First-principles data

At the WC level, ZnHgSe₂ (P3m1) shows a lowest optical phonon at the zone centre (negative if imaginary) of 29.64 cm⁻¹.